r²SCAN + transition-state theory predicts that missing oxygen atom in amorphous In-Ga oxide with an In-to-Ga atomic ratio of 1:2 (180-atom sample no. 7) (remark: a learned potential made the glass; not checked against measurements) has a lg(D / cm² s⁻¹) at 100 °C for q = +2 of -25.1, a lg(D / cm² s⁻¹) at 200 °C for q = +2 of -20.1, a lg(D / cm² s⁻¹) at 300 °C for q = +2 of -16.9 and a lg(D / cm² s⁻¹) at 400 °C for q = +2 of -14.6.
HSE06 + transition-state theory with r²SCAN prefactors predicts that interstitial hydrogen in amorphous indium zinc oxide (In:Zn = 2:1) (168-atom sample no. 7) (remark: a learned potential made the glass; the activation energy is too high, to judge by measurements) has a lg(D / cm² s⁻¹) at 100 °C for q = +1 of -18.1, a lg(D / cm² s⁻¹) at 200 °C for q = +1 of -14.6, a lg(D / cm² s⁻¹) at 300 °C for q = +1 of -12.4 and a lg(D / cm² s⁻¹) at 400 °C for q = +1 of -10.8.
HISS + transition-state theory with r²SCAN prefactors gives missing oxygen atom in amorphous Ga-Zn oxide with an Ga-to-Zn atomic ratio of 5:1 (174-atom sample no. 4) (remark: a learned potential made the glass; not checked against measurements) a common logarithm of the defect's effective diffusion coefficient in cm² s⁻¹, 100 °C, E_F = E_C, trapping at charge 0 included of -48.1, a common logarithm of the defect's effective diffusion coefficient in cm² s⁻¹, 200 °C, E_F = E_C, trapping at charge 0 included of -37.9, a common logarithm of the defect's effective diffusion coefficient in cm² s⁻¹, 300 °C, E_F = E_C, trapping at charge 0 included of -31.2 and a common logarithm of the defect's effective diffusion coefficient in cm² s⁻¹, 400 °C, E_F = E_C, trapping at charge 0 included of -26.6.
r²SCAN + transition-state theory gives interstitial hydrogen in amorphous indium zinc oxide (In:Zn = 1:2) (mean over samples) (remark: a learned potential made the glass; the activation energy is too high, to judge by measurements) a common logarithm of the defect's effective diffusion coefficient in cm² s⁻¹, 100 °C, E_F = E_C, trapping at charge -1 included of -17.8, a common logarithm of the defect's effective diffusion coefficient in cm² s⁻¹, 200 °C, E_F = E_C, trapping at charge -1 included of -14.3, a common logarithm of the defect's effective diffusion coefficient in cm² s⁻¹, 300 °C, E_F = E_C, trapping at charge -1 included of -11.9 and a common logarithm of the defect's effective diffusion coefficient in cm² s⁻¹, 400 °C, E_F = E_C, trapping at charge -1 included of -10.3.
HSE06 (relaxed in HSE06) + transition-state theory with r²SCAN prefactors gives V_O in a-In-Ga-Zn-O (In:Ga:Zn = 2:1:1) (171-atom sample no. 2) (remark: a learned potential made the glass; not checked against measurements; corrected for the glass's own relaxation) a lg(D / cm² s⁻¹) at 100 °C for q = +2 of -16.0, a lg(D / cm² s⁻¹) at 200 °C for q = +2 of -13.1, a lg(D / cm² s⁻¹) at 300 °C for q = +2 of -11.2 and a lg(D / cm² s⁻¹) at 400 °C for q = +2 of -9.9.
HSE06 (relaxed in HSE06) + transition-state theory with r²SCAN prefactors predicts that oxygen vacancy in amorphous InGaZnO4 (168-atom sample no. 7) (remark: a learned potential made the glass; not checked against measurements; corrected for the glass's own relaxation) has a common logarithm of the defect's effective diffusion coefficient in cm² s⁻¹, 100 °C, E_F = E_C, trapping at charge 0 included of -20.3, a common logarithm of the defect's effective diffusion coefficient in cm² s⁻¹, 200 °C, E_F = E_C, trapping at charge 0 included of -16.1, a common logarithm of the defect's effective diffusion coefficient in cm² s⁻¹, 300 °C, E_F = E_C, trapping at charge 0 included of -13.4 and a common logarithm of the defect's effective diffusion coefficient in cm² s⁻¹, 400 °C, E_F = E_C, trapping at charge 0 included of -11.5.
HSE06 + transition-state theory with r²SCAN prefactors predicts that H interstitial in 1:1:2 (In:Ga:Zn) amorphous In-Ga-Zn oxide (162-atom sample no. 2) (remark: a learned potential made the glass; the activation energy is too high, to judge by measurements) has a lg(D / cm² s⁻¹) at 100 °C for q = +1 of -16.5, a lg(D / cm² s⁻¹) at 200 °C for q = +1 of -13.6, a lg(D / cm² s⁻¹) at 300 °C for q = +1 of -11.7 and a lg(D / cm² s⁻¹) at 400 °C for q = +1 of -10.4.
DD-PBE0 + transition-state theory with r²SCAN prefactors predicts that V_O in a-In-Ga-Zn-O (In:Ga:Zn = 1:3:2) (168-atom sample no. 7) (remark: a learned potential made the glass; not checked against measurements) has a common logarithm of the defect's effective diffusion coefficient in cm² s⁻¹, 100 °C, E_F = E_C, trapping at charge 0 included of -45.2, a common logarithm of the defect's effective diffusion coefficient in cm² s⁻¹, 200 °C, E_F = E_C, trapping at charge 0 included of -35.7, a common logarithm of the defect's effective diffusion coefficient in cm² s⁻¹, 300 °C, E_F = E_C, trapping at charge 0 included of -29.5 and a common logarithm of the defect's effective diffusion coefficient in cm² s⁻¹, 400 °C, E_F = E_C, trapping at charge 0 included of -25.1.
HISS + transition-state theory with r²SCAN prefactors predicts that V_O in a-In-Ga-Zn-O (In:Ga:Zn = 1:3:6) (mean over samples) (remark: a learned potential made the glass; not checked against measurements) has a lg(D / cm² s⁻¹) at 100 °C for q = +2 of -24.4, a lg(D / cm² s⁻¹) at 200 °C for q = +2 of -19.5, a lg(D / cm² s⁻¹) at 300 °C for q = +2 of -16.3 and a lg(D / cm² s⁻¹) at 400 °C for q = +2 of -14.1.
HSE06 (relaxed in HSE06) + transition-state theory with r²SCAN prefactors predicts that V_O in a-In-Ga-Zn-O (In:Ga:Zn = 3:2:1) (mean over samples) (remark: a learned potential made the glass; not checked against measurements) has a common logarithm of the defect's effective diffusion coefficient in cm² s⁻¹, 100 °C, E_F = E_C, trapping at charge 0 included of -19.8, a common logarithm of the defect's effective diffusion coefficient in cm² s⁻¹, 200 °C, E_F = E_C, trapping at charge 0 included of -15.8, a common logarithm of the defect's effective diffusion coefficient in cm² s⁻¹, 300 °C, E_F = E_C, trapping at charge 0 included of -13.2 and a common logarithm of the defect's effective diffusion coefficient in cm² s⁻¹, 400 °C, E_F = E_C, trapping at charge 0 included of -11.4.
r²SCAN + transition-state theory predicts that H interstitial in 2:3:1 (In:Ga:Zn) amorphous In-Ga-Zn oxide (174-atom sample no. 8) (remark: a learned potential made the glass; the activation energy is too high, to judge by measurements) has a common logarithm of the defect's effective diffusion coefficient in cm² s⁻¹, 300 °C, E_F = E_C, trapping at charge -1 included of -12.2 and a common logarithm of the defect's effective diffusion coefficient in cm² s⁻¹, 400 °C, E_F = E_C, trapping at charge -1 included of -10.6.
HISS + transition-state theory with r²SCAN prefactors predicts that H interstitial in 10:1:1 (In:Ga:Zn) amorphous In-Ga-Zn oxide (177-atom sample no. 5) (remark: a learned potential made the glass; the activation energy is too high, to judge by measurements) has a lg(D / cm² s⁻¹) at 100 °C for q = +1 of -22.8, a lg(D / cm² s⁻¹) at 200 °C for q = +1 of -18.1, a lg(D / cm² s⁻¹) at 300 °C for q = +1 of -15.1 and a lg(D / cm² s⁻¹) at 400 °C for q = +1 of -12.9.